DFT results

formula & space group & system & method & remark & result \\
\hline
InGaZnO$_{4}$ (IGZO) & P2/m & substitutional W impurity at the Ga site, with its cations ordered, in its lowest form at each charge & DD-r²SCAN & not checked against measurements & relaxation volume ΔV$_{rel}$ of the +3 charge state, Fermi energy at the valence band edge 15.9 Å3; Ω$_{rel}$ for q = +3 with E$_{F}$ at the conduction-band minimum 26.9 Å3; ∂E^f/∂ε$_{biax}$, (001) plane, tensile ε > 0, q = +3, E$_{F}$ = VBM 98 meV/%; formation energy change per unit tensile strain under [100] uniaxial stress, q = +3, E$_{F}$ at the valence band maximum -3 meV/% \\
Si (silicon) & - & interstitial As atom, net spin 0 μB at charge +1 and 1 μB at charge 0 & DD-r²SCAN & such values missed their lab check & vertical emission energy for radiative electron capture at charge state +1 0.52 eV; E$_{abs}$ for electron photoemission to the conduction band from q = 0 (vertical) 1.12 eV; Franck-Condon photoionization energy for hole release from charge +1 0.63 eV \\
cuprostibite (dicopper antimonide) & - & - & LAK & not checked against measurements & G/A (ballistic) across (001) 0.544 ×10¹⁵ S/m²; G/A (ballistic) across (100) 0.690 ×10¹⁵ S/m²; G/A (ballistic) across (110) 0.678 ×10¹⁵ S/m²; G/A (ballistic) across (101) 0.642 ×10¹⁵ S/m²; G/A (ballistic) across (111) 0.648 ×10¹⁵ S/m²; orientation-averaged ballistic conductance per unit area 0.636 ×10¹⁵ S/m² \\
interstitial O in amorphous Ga-Zn oxide (Ga:Zn = 1:5) & - & at a site where it rests at charge 0 as a peroxide ion, with O bonded to Ga at 1.93 Å, Zn at 2.03 Å, Zn at 2.18 Å, and O bonded to Zn at 2.07 Å, Ga at 2.25 Å, Fermi level at the conduction band minimum, against ½O2 & DD-PBE0 & a learned potential made the glass; not checked against measurements, and a related check on crystals missed; a single hole may be bound too weakly; one site in one model & ΔE$_{f}$ (charge -1) -0.44 eV \\
the gas-phase reaction BH2(SiH3) → BH(SiH3) + H & - & - & a collision-limit estimate on CCSD(T)//PBE0-D3(BJ) & not checked against measurements & log10 of an upper bound on the high-pressure rate constant in s⁻¹ at 200 °C -29.9; log10 of an upper bound on the high-pressure rate constant in s⁻¹ at 300 °C -21.7; log10 of an upper bound on the high-pressure rate constant in s⁻¹ at 400 °C -16.0 \\
freestanding (100)-oriented monoclinic Hf$_{0.5}$Zr$_{0.5}$O$_{2}$ (P21/c) thin film with a thickness of 4 cation layers & - & Hf and Zr in alternate planes, bare & r²SCAN+rVV10 & the same calculation in HSE06 missed its lab check; the k-mesh can miss a band edge & ionisation energy from the bulk band edge (mean of both faces) 7.83 eV \\
H⁻ + Cr channel in DEA to gaseous CrH & - & - & r²SCAN-D4//ωB97X-D3(BJ) & not checked against measurements & thermodynamic threshold energy at 0 K 1.47 eV \\
amorphous SiO$_{2}$ surface with an OH density of 4.1 nm⁻² & - & reaction O-H* + Ru(dmbd)(CO)3 → O-Ru(CO)3(dmbd·H)* (Ru(dmbd)(CO)3 = tricarbonyl(2,3-dimethylbutadiene)ruthenium) at a full inhibitor layer of trimethoxy(propyl)silane (bound by Si(nPr)(OMe)3 + H* → SiC5H13O2* + CH4O; 2.8 per nm²), less one molecule per cell,, 1.45 nm² cell & rev-vdW-DF2//r²SCAN+rVV10 & not checked against measurements; one patch of a glass that a learned potential made; the slab has a lower form & ΔE$_{rxn}$ (separated reactants → adsorbed products) 0.45 eV \\
YAl$_{3}$N$_{4}$ & Cm & substitutional Ga impurity at the Y site, an ordered alloy & DD-RSH-CAM & - & lowest stable charge state 0.00 e \\
Si at the Σ5 (210)[001] symmetric tilt grain boundary in fcc Cu & - & substituting for Cu 1.7 Å from the boundary plane, one solute atom per 0.86 nm² & r2SCAN meta-GGA & this method missed its lab check & energy of the segregated solute minus that of the solute on a substitutional site in bulk Cu 0.01 eV \\
wurtzite AlN & P63mc & Fe on Al's site, with the pure elements as reservoirs & HSE06 hybrid DFT & a hybrid suits this metal reservoir poorly; not checked against measurements & defect formation enthalpy with the Fermi energy at midgap 3.02 eV; favoured charge state with the Fermi energy at the middle of the band gap 0.00 e; energy of formation for net charge +1 with the electron chemical potential at the VBM 2.60 eV; energy of formation for net charge 0 with the electron chemical potential at the VBM 3.02 eV; energy of formation for net charge -1 with the electron chemical potential at the VBM 6.36 eV \\
chlorine–germanium neutral-atom pair in isolation & - & lowest electronic state found, head-on collision, by centre-of-mass energy & scalar-relativistic ωB97M-V & not checked against measurements & distance of closest approach at 1000 eV 0.511 Å; distance of closest approach at 3000 eV 0.3383 Å \\
amorphous indium gallium zinc oxide with an atomic ratio of In:Ga:Zn = 3:1:2 & - & O atom (neighbours Ga at 1.90 Å (which has 5 O), In at 2.04 Å (5 O), In at 2.20 Å (6 O)), defect-free, quenched sample 2, 1 eV broadening, energy scale calibrated to ZnO's measured peak & LAK with a full core hole on r²SCAN geometries & not checked against measurements; a learned potential made the glass & O K-edge absorption cross section at the 1st of 3 peaks 0.79 Mb; oxygen K-edge photoabsorption cross section at peak 2 of 3 1.05 Mb; absolute height of the 3rd of 3 oxygen K-edge absorption peaks 0.45 Mb \\
non-crystalline In-Zn oxide of metal composition In:Zn = 1:3 & - & Zn atom (bonded to 4 O; 2.58 Å from the defect) at interstitial H (charge -1; as H on metal; nearest metals Zn at 1.6 Å, Zn at 1.7 Å, Zn at 2.6 Å, Zn at 2.6 Å and Zn at 2.8 Å) & r2SCAN meta-GGA & not checked against measurements; a learned potential made the glass; usually not the lowest form at this charge; includes a lasting rearrangement of the glass; without the cell's charged background, about 0.2 eV higher per unit of positive charge; with the core hole its sign may differ & Zn 1s XPS binding energy shift (initial-state approximation) referenced to the mean of all Zn sites in the defect-free film -0.09 eV; ΔE$_{B}$(Zn 1s, initial state) with respect to the same site in the defect-free cell 0.03 eV \\
Ti5Si3 & P63/mcm & Sn migration by the vacancy mechanism, on Ti's site, paired with a vacancy of Ti & RPBE on r²SCAN geometries & not checked against measurements & E$_{b}$(solute–vacancy), with E$_{b}$ > 0 for attraction 0.32 eV \\
Si_Co antisite 3.8 Å below the Si-terminated CoSi$_{2}$(111) surface & - & - & rev-vdW-DF2 & - & Si height above the topmost atoms of the clean surface -3.66 Å; distance of Si from the ideal lattice position 0.12 Å; distance d(Si–Si) to the nearest Si 2.47 Å; net Bader charge of Si -0.66 e; maximal displacement magnitude among host atoms 0.31 Å \\
cobalt–bismuth neutral-atom pair in isolation & - & lowest electronic state found, relative to the separate atoms & scalar-relativistic ωB97M-V & not checked against measurements; lacks spin-orbit coupling, which matters here & interaction energy at a separation of 1.6 Å 13.74 eV; interaction energy at a separation of 1.8 Å 4.640 eV; interaction energy at a separation of 2 Å 0.832 eV; interaction energy at a separation of 2.2 Å -0.660 eV \\
TiSi (titanium monosilicide) & Pnma & interstitial N atom, under 1 bar of N2, if no compound forms & RPBE on rescaled r²SCAN geometries & not checked against measurements & log10 of the equilibrium concentration of dissolved N in atoms per host atom at 100 °C -16.5; log10 of the equilibrium concentration of dissolved N in atoms per host atom at 400 °C -11.1; log10 of the equilibrium concentration of dissolved N in atoms per host atom at 800 °C -8.5 \\
single interstitial In atom in a-SiO$_{2}$ & - & charge +3, mean over cells' lowest sites & r2SCAN meta-GGA & this method missed its lab check; a learned potential made the glass & nearest-neighbor distance of In 1.99 Å \\
an intermediate of the gas-phase ligand exchange Pt(CH3)2(cod) + Si2H6 → PtH(CH3)(cod) + CH3SiH2SiH3 & - & singlet, whose only reacting bonds are the old Pt-C and the new Pt-H; cod: 1,5-cyclooctadiene & ωB97X-D3(BJ) & - & Si-C bond distance (bond that forms during the reaction) 3.01 Å; Mayer bond order of the Si–C bond formed in the reaction 0.06 \\
zinc-blende InP & F-43m & V on In's site, neutral, 2 unpaired electrons, 1e20 defects/cm³ & r²SCAN + T-matrix and Boltzmann transport & this method missed its lab check; leaves out scattering by the defect's spin or reorientation & mean phonon-defect scattering rate τ⁻¹ at a frequency of 0.5 THz 0.029 ns⁻¹; mean phonon-defect scattering rate τ⁻¹ at a frequency of 1 THz 0.70 ns⁻¹; mean phonon-defect scattering rate τ⁻¹ at a frequency of 1.5 THz 5.5 ns⁻¹; mean phonon-defect scattering rate τ⁻¹ at a frequency of 2 THz 24 ns⁻¹; mean phonon-defect scattering rate τ⁻¹ at a frequency of 3 THz 86 ns⁻¹ \\
a (111) superlattice of rock-salt MgO and BeO & - & 3 and 1 cation planes in turn, stress-free & HSE06 on r²SCAN+rVV10 geometries & not checked against measurements; the rock-salt cell is probably only metastable & total energy referenced to 0.75 NaCl-type MgO plus 0.25 wurtzite-type BeO 257.2 meV per formula unit \\
AlN in the flat-layer P6_3/mmc-type hexagonal structure (planarity imposed), 37.5% of cation sites occupied by Sc & - & stress-free, one quasi-random Al30Sc18N48 cell & HSE06 on r²SCAN+rVV10 geometries & not checked against measurements & ΔE$_{v}$ relative to wurtzite (anion alignment) 1.32 eV; E$_{CBM}$ − E$_{CBM}$(wurtzite), aligned at the anions -0.55 eV \\
rutile TiO2 with 1 Er for Ti and 1 F for O in 8 formula units & - & lowest arrangement found, stress-free, space group Cm & r²SCAN+rVV10 & not checked against measurements; 4f levels left out & normalised weight w_O at the valence band edge 0.97; relative contribution of Ti orbitals to the CB edge 0.95 \\